Relaxed structures from a DFT study of N on O's site next to Sc on Hf's site in HfO2 (Pca21); at a 3-fold site of O

They can include metastable forms, forms that only their symmetry keeps from distorting, and reference structures, such as a clean host or a free molecule. Many lattices were held, and may come from another functional. Learned potentials proposed many of the starting structures, and made any amorphous part.

A supercell with the defect (31 Hf, 1 N, 63 O and 1 Sc atoms, charge +2), relaxed in r2SCAN:
96
Lattice="10.4922 0 0 0 5.0301 10.1176 5.2461 -10.0602 0" pbc="T T T"
Hf 8.05 -6.194 0.021
Hf 10.676 -3.877 0.041
Hf 5.428 -3.845 0
Hf 2.783 -1.153 0.002
Hf 8.054 -1.2 0.024
O 4.022 -4.824 1.249
O 6.65 -0.159 1.232
O 4.018 0.249 1.2
O 6.643 -5.196 1.262
O 11.912 -5.232 1.283
O 9.282 -4.826 1.292
O 1.405 -0.19 1.26
O 9.271 0.205 1.272
O 5.97 -7.876 1.788
O 11.203 -7.878 1.795
O 8.582 -7.165 1.85
O 13.844 -7.197 1.785
O 5.934 -2.839 1.838
O 11.257 -2.862 1.897
O 8.566 -2.161 1.855
O 3.38 -2.119 1.888
Hf 5.133 -1.036 2.374
Hf 5.092 -6.199 2.511
Hf 7.684 -3.863 2.544
Hf 13.024 -3.87 2.485
Hf 10.324 -1.161 2.522
Hf 2.45 1.189 2.513
Hf 7.715 1.194 2.526
Hf 10.344 -6.179 2.555
O 3.936 0.167 3.721
O 6.519 -5.303 3.796
O 11.747 -5.09 3.816
O 3.914 -4.833 3.779
O 9.083 -4.818 3.823
O 6.457 -0.23 3.779
O 1.156 -0.127 3.758
O 9.061 0.177 3.803
O 12.408 -7.88 4.325
O 15.042 -7.192 4.325
O 7.025 -2.842 4.338
O 9.826 -7.173 4.369
O 9.87 -2.18 4.371
O 1.972 2.09 4.397
O 12.925 -2.842 4.53
Sc 2.672 -0.799 5.037
Hf 8.06 -6.245 5.06
Hf 13.303 -6.21 5.06
Hf 5.473 -4.02 5.133
Hf 10.608 -3.9 5.144
Hf 8.048 -1.191 5.051
Hf 5.424 1.157 5.052
Hf 10.618 1.182 5.08
N 3.728 -2.583 5.176
O 11.88 -5.272 6.331
O 6.65 -5.244 6.339
O 9.269 -4.859 6.33
O 6.65 -0.213 6.3
O 4.014 0.214 6.332
O 9.24 0.179 6.325
O 14.512 -4.923 6.367
O 11.823 -0.15 6.383
O 3.375 -2.313 6.571
O 8.587 -2.196 6.846
O 5.933 -2.86 6.857
O 11.215 -2.885 6.895
O 5.938 2.127 6.896
O 0.691 2.177 6.892
O 8.566 2.83 6.868
O 3.312 2.871 6.91
Hf 10.311 -6.246 7.608
Hf 15.558 -6.243 7.643
Hf 12.913 -3.968 7.608
Hf 7.691 -3.846 7.615
Hf 10.318 -1.163 7.587
Hf 5.121 -1.129 7.581
Hf 2.433 1.186 7.62
Hf 7.702 1.155 7.589
O 9.084 -4.837 8.836
O 6.468 -0.204 8.846
O 3.847 0.179 8.843
O 6.457 -5.216 8.862
O 11.712 -5.239 8.851
O 14.318 -4.866 8.878
O 11.712 -0.198 8.883
O 9.097 0.198 8.866
O 12.416 -2.85 9.337
O 4.498 -2.2 9.292
O 7.16 -2.849 9.404
O 9.775 -2.151 9.397
O 1.931 2.16 9.448
O 7.173 2.154 9.416
O 4.548 2.882 9.445
O 9.802 2.855 9.459
Hf 5.405 -3.852 10.11
Hf 10.669 -3.814 10.07
Hf 13.282 -1.173 10.103

A supercell with the defect (31 Hf, 1 N, 63 O and 1 Sc atoms, charge +2), relaxed in HSE06:
96
Lattice="10.4922 0 0 0 5.0301 10.1176 5.2461 -10.0602 0" pbc="T T T"
Hf 5.402 -8.876 0
Hf 8.05 -6.196 0.027
Hf 5.428 -3.838 0.009
Hf 2.781 -1.155 0.01
Hf 8.054 -1.205 0.03
Hf 10.676 -3.872 0.05
O 6.659 -0.15 1.237
O 4.031 0.241 1.199
O 6.655 -5.184 1.266
O 11.925 -5.221 1.286
O 4.031 -4.83 1.255
O 9.294 -4.837 1.295
O 1.417 -0.177 1.266
O 9.282 0.194 1.275
O 5.978 -7.865 1.779
O 11.213 -7.866 1.782
O 8.592 -7.175 1.836
O 13.854 -7.207 1.771
O 5.946 -2.825 1.823
O 8.578 -2.174 1.843
O 11.27 -2.849 1.886
O 3.393 -2.128 1.877
Hf 5.138 -1.03 2.375
Hf 5.091 -6.202 2.52
Hf 13.029 -3.869 2.489
Hf 10.325 -1.163 2.53
Hf 2.45 1.195 2.519
Hf 7.717 1.199 2.532
Hf 10.345 -6.182 2.561
Hf 7.683 -3.858 2.552
O 3.928 0.161 3.72
O 6.507 -5.292 3.801
O 11.735 -5.073 3.817
O 3.905 -4.845 3.783
O 9.07 -4.831 3.826
O 6.447 -0.215 3.781
O 1.152 -0.124 3.767
O 9.051 0.166 3.805
O 12.398 -7.866 4.311
O 15.031 -7.206 4.313
O 7.016 -2.832 4.327
O 9.815 -7.182 4.358
O 9.861 -2.193 4.359
O 1.959 2.102 4.382
O 12.956 -2.833 4.525
Sc 2.676 -0.803 5.044
Hf 8.056 -6.248 5.067
Hf 13.304 -6.213 5.068
Hf 5.473 -4.015 5.143
Hf 8.045 -1.194 5.058
Hf 5.423 1.162 5.058
Hf 10.618 1.184 5.087
Hf 10.596 -3.904 5.154
N 3.728 -2.585 5.177
O 11.887 -5.263 6.333
O 6.66 -5.231 6.343
O 9.275 -4.873 6.334
O 6.659 -0.203 6.304
O 4.024 0.203 6.334
O 9.248 0.169 6.327
O 14.521 -4.932 6.369
O 11.831 -0.139 6.389
O 3.376 -2.329 6.551
O 8.593 -2.207 6.834
O 5.94 -2.85 6.851
O 11.216 -2.877 6.881
O 5.945 2.137 6.882
O 0.698 2.19 6.879
O 8.573 2.819 6.855
O 3.319 2.858 6.897
Hf 10.308 -6.251 7.615
Hf 12.908 -3.965 7.613
Hf 7.688 -3.841 7.625
Hf 10.318 -1.165 7.592
Hf 5.122 -1.13 7.588
Hf 2.43 1.19 7.628
Hf 7.701 1.159 7.594
Hf 15.557 -6.246 7.65
O 9.067 -4.849 8.838
O 6.454 -0.192 8.849
O 3.833 0.169 8.845
O 6.441 -5.205 8.868
O 11.695 -5.224 8.851
O 14.301 -4.878 8.88
O 11.698 -0.187 8.888
O 9.083 0.187 8.868
O 12.405 -2.838 9.325
O 4.489 -2.209 9.281
O 7.149 -2.838 9.396
O 9.764 -2.162 9.383
O 1.919 2.173 9.436
O 7.162 2.167 9.401
O 9.79 2.843 9.447
O 4.536 2.87 9.432
Hf 10.668 -3.806 10.075
Hf 13.28 -1.176 10.107

A supercell with the defect (31 Hf, 1 N, 63 O and 1 Sc atoms, charge +2), relaxed in PBEsol:
96
Lattice="10.4922 0 0 0 5.0301 10.1176 5.2461 -10.0602 0" pbc="T T T"
Hf 8.051 -6.193 0.02
Hf 10.678 -3.877 0.04
Hf 2.784 -1.153 0.001
Hf 8.055 -1.201 0.023
O 6.65 -0.157 1.235
O 4.016 0.253 1.204
O 6.642 -5.195 1.265
O 11.911 -5.233 1.288
O 4.021 -4.823 1.253
O 9.281 -4.824 1.297
O 1.404 -0.19 1.265
O 9.271 0.206 1.276
O 5.971 -7.876 1.785
O 11.203 -7.879 1.793
O 8.583 -7.163 1.848
O 13.845 -7.195 1.783
O 5.936 -2.838 1.834
O 11.257 -2.862 1.892
O 8.567 -2.16 1.853
O 3.381 -2.118 1.882
Hf 5.133 -1.033 2.374
Hf 5.091 -6.197 2.51
Hf 7.682 -3.863 2.542
Hf 13.024 -3.869 2.482
Hf 10.325 -1.159 2.519
Hf 2.449 1.188 2.512
Hf 7.713 1.194 2.524
Hf 10.343 -6.178 2.554
O 3.939 0.169 3.726
O 6.52 -5.304 3.798
O 11.748 -5.088 3.821
O 3.913 -4.832 3.783
O 9.082 -4.817 3.828
O 6.46 -0.231 3.783
O 1.158 -0.129 3.762
O 9.064 0.18 3.807
O 12.407 -7.88 4.323
O 15.042 -7.19 4.323
O 7.026 -2.842 4.335
O 9.826 -7.172 4.367
O 9.869 -2.179 4.368
O 1.971 2.088 4.395
O 12.934 -2.84 4.525
Hf 8.052 -1.192 5.048
Sc 2.678 -0.799 5.038
Hf 8.06 -6.244 5.058
Hf 13.305 -6.207 5.056
Hf 5.473 -4.017 5.13
Hf 10.605 -3.902 5.145
Hf 5.426 1.156 5.05
Hf 10.62 1.181 5.077
N 3.725 -2.591 5.177
O 11.875 -5.277 6.336
O 6.646 -5.245 6.344
O 9.264 -4.859 6.335
O 6.652 -0.213 6.303
O 4.015 0.213 6.337
O 9.241 0.179 6.329
O 14.507 -4.917 6.371
O 11.824 -0.152 6.386
O 3.37 -2.316 6.557
O 8.588 -2.195 6.843
O 5.932 -2.858 6.854
O 11.213 -2.888 6.895
O 5.937 2.124 6.895
O 0.692 2.176 6.888
O 8.566 2.832 6.863
O 3.312 2.872 6.906
Hf 10.309 -6.246 7.606
Hf 15.556 -6.241 7.64
Hf 12.909 -3.973 7.609
Hf 7.687 -3.846 7.613
Hf 10.317 -1.163 7.586
Hf 5.122 -1.126 7.581
Hf 2.431 1.185 7.617
Hf 7.702 1.155 7.586
O 9.084 -4.835 8.84
O 3.849 0.181 8.848
O 6.457 -5.217 8.867
O 11.711 -5.243 8.857
O 14.318 -4.864 8.884
O 6.469 -0.205 8.851
O 11.713 -0.199 8.886
O 9.098 0.2 8.871
O 12.414 -2.85 9.335
O 4.496 -2.2 9.287
O 7.157 -2.849 9.401
O 9.773 -2.149 9.395
O 1.93 2.159 9.445
O 7.173 2.152 9.412
O 4.547 2.884 9.442
O 9.801 2.856 9.455
Hf 5.405 -3.852 10.109
Hf 10.669 -3.814 10.068
Hf 13.283 -1.172 10.101
Hf 5.429 1.186 10.115

A supercell with the defect (31 Hf, 1 N, 63 O and 1 Sc atoms, charge +2), relaxed in RPBE:
96
Lattice="10.4922 0 0 0 5.0301 10.1176 5.2461 -10.0602 0" pbc="T T T"
Hf 8.051 -6.191 0.013
Hf 10.678 -3.88 0.029
Hf 8.057 -1.196 0.014
O 4.009 -4.814 1.24
O 6.638 -0.172 1.225
O 4.001 0.265 1.2
O 6.628 -5.21 1.255
O 11.896 -5.248 1.278
O 9.267 -4.809 1.287
O 1.39 -0.206 1.252
O 9.257 0.221 1.265
O 5.957 -7.892 1.802
O 11.187 -7.895 1.814
O 13.828 -7.181 1.805
O 8.566 -7.145 1.872
O 5.906 -2.865 1.869
O 11.235 -2.881 1.913
O 3.356 -2.1 1.903
O 8.544 -2.14 1.875
Hf 5.126 -1.044 2.374
Hf 5.091 -6.196 2.502
Hf 10.343 -6.176 2.548
Hf 7.682 -3.865 2.534
Hf 13.019 -3.867 2.474
Hf 10.322 -1.159 2.509
Hf 2.45 1.185 2.505
Hf 7.709 1.189 2.518
O 1.164 -0.136 3.747
O 3.949 0.175 3.721
O 6.534 -5.316 3.788
O 11.763 -5.105 3.813
O 3.923 -4.817 3.77
O 9.096 -4.799 3.818
O 6.464 -0.252 3.779
O 9.073 0.193 3.798
O 15.06 -7.172 4.344
O 7.177 2.159 4.345
O 9.846 -7.154 4.389
O 7.035 -2.851 4.35
O 9.885 -2.159 4.387
O 1.992 2.068 4.421
O 12.914 -2.841 4.53
Hf 13.303 -6.207 5.048
Hf 8.053 -1.19 5.04
Sc 2.671 -0.794 5.022
Hf 5.425 1.154 5.046
Hf 8.063 -6.242 5.052
Hf 5.471 -4.018 5.116
Hf 10.615 -3.896 5.131
Hf 10.619 1.179 5.07
N 3.728 -2.575 5.167
O 6.635 -5.262 6.332
O 11.868 -5.285 6.325
O 9.256 -4.84 6.323
O 6.64 -0.226 6.295
O 4.001 0.226 6.328
O 9.229 0.194 6.32
O 14.5 -4.909 6.359
O 11.816 -0.17 6.373
O 3.372 -2.297 6.569
O 5.924 -2.874 6.867
O 11.21 -2.897 6.909
O 8.576 -2.178 6.862
O 5.922 2.108 6.919
O 0.677 2.154 6.911
O 3.296 2.893 6.931
O 8.55 2.85 6.888
Hf 10.313 -6.24 7.599
Hf 15.56 -6.24 7.631
Hf 12.917 -3.971 7.599
Hf 7.691 -3.85 7.602
Hf 10.318 -1.162 7.58
Hf 5.121 -1.128 7.571
Hf 2.435 1.181 7.608
Hf 7.703 1.153 7.583
O 11.733 -5.259 8.847
O 9.105 -4.819 8.831
O 6.485 -0.222 8.843
O 3.865 0.193 8.837
O 6.476 -5.232 8.854
O 14.338 -4.85 8.872
O 11.731 -0.214 8.873
O 9.115 0.214 8.861
O 4.509 -2.187 9.302
O 7.176 -2.866 9.42
O 12.431 -2.866 9.35
O 9.793 -2.132 9.418
O 7.193 2.131 9.441
O 1.952 2.138 9.469
O 4.569 2.905 9.467
O 9.823 2.876 9.479
Hf 5.409 -3.856 10.1
Hf 10.67 -3.82 10.063
Hf 13.284 -1.171 10.097
Hf 5.427 1.182 10.108
Hf 2.785 3.879 10.109
